| Compound | Case | Theory | Remark | net energy change of the relaxed slab plus any departed species at rest, relative to the pristine slab and the free projectile [eV] |
|---|---|---|---|---|
| H-terminated Si(111) with 5.2 H per nm² replaced by Cl | one impact of a neutral 25 eV Ar atom, 0° incidence (along the normal), aimed 0.1 Å from the top Si atom, passing an H 1.5 Å above the top at 0.10 Å and an Si at the top at 0.10 Å, slab temperature 0 K | PBEsol on r2SCAN geometries | not checked against measurements; one trajectory, not a mean | 7.96 |